First-principles data

HSE06@PBE predicts that CaCO$_{3}$ (space group Pnma, No. 62) (-1.6% (001) biaxial strain) has a calculated lowest direct band-gap energy E$_{dir}$ of 6.946 eV.
r²SCAN gives Y2InGaO6 (space group P-6m2) an E$_{form}$ of -2.91 eV atom⁻¹.